DFT results

| Formula | Space group | Case | experiment | Theory | Calculated VBM–CBM gap [eV] |
|---|---|---|---|---|---|
| InSiTe3 | P-31m | sheet, 2 layers | - | HSE12s | 1.27 |
| Cs$_{2}$LiAgBrCl$_{3}$ | Pmm2 | - | - | PBEsol | 2.27 |
| NbRh(010) surface | P2$_{1}$/m | 9.1 Å slab | bulk NbRh (L1_0, P4/mmm): band gap 0 eV (a metal, no gap) | HSE06 | 0.00 |
| TaAu$_{5}$ | P4/mmm | - | - | r2SCAN+SOC | 0.00 |
| ZrNb$_{2}$WN$_{4}$ | P3m1 | - | - | r2SCAN+SOC | 0.00 |
| ScAgF$_{4}$(010) surface | P2$_{1}$/c | 7.8 Å slab | - | r2SCAN | 2.79 |
| Sc3FeGa3Sn2 | P-62m | (10-10) surface, 18.0 Å film | - | PBEsol | 0.00 |
| TlSe-type KInS$_{2}$(100) surface | - | 15.4 Å slab | - | HSE06 | 3.36 |
| Mg$_{3}$Hf$_{2}$ | R-3m | - | - | HSE06 | 0.00 |
| TaNbMo$_{2}$C$_{4}$ | Cm | - | - | HISS | 0.00 |
| HfTiO | P2/m | - | - | HSE06 | 0.00 |
| Y$_{8}$RuIrSe$_{6}$ | Immm | - | - | vdW-DF | 0.00 |
| Zr2TiN2 | C2/m | (010) surface, 4.6 Å film | - | HSE06 | 0.00 |
| TaW | P4/nmm | - | - | r2SCAN | 0.00 |
| NaO | Cmce | (110) surface, 6.4 Å film | - | PBEsol | 1.87 |
| ordered Ta$_{0.75}$Nb$_{0.25}$Au$_{2}$ | Immm | - | - | HSE12s | 0.00 |